Crystal & Symmetry & Theory & Formation energy per atom [eV per atom] & measured \\
\hline
gamma-Ag$_{2}$WO$_{4}$ & - & HSE06 hybrid DFT & -1.3 & Ag2WO4 (phase not stated): formation enthalpy = -221.2 kcal/mol (298 K) \\
Ag2HgO2 & P43212 & HSE06 hybrid DFT & -0.1 & - \\
PrGeSi & No. 109 & r2SCAN meta-GGA & -0.6 & - \\
Mn3Pd7 & Cmmm & r²SCAN+rVV10 & -0.4 & - \\